DFT results

ZrMoN2 in #62 by r2SCANh => volume 11 Å^3/atom